At the r2SCAN+U level, VH<sub>2</sub>P<sub>3</sub>O<sub>10</sub> [P2<sub>1</sub>/c] shows a net magnetization of 0.12 T.

At the DFT (r2SCAN) level, FeCoNi<sub>2</sub> [Cmmm] shows a net magnetization of 1.66 T and a spin polarization at the Fermi level of -60 %.

According to DFT (r2SCAN), La<sub>9</sub>Sn<sub>3</sub>C<sub>2</sub> [P-3m1] has a net magnetization of 0.049 T and a spin polarization at the Fermi level of 1 %.

According to r2SCAN+U, Br6CsRb2U [P21/c, No. 14] has a net magnetization of 0.081 T.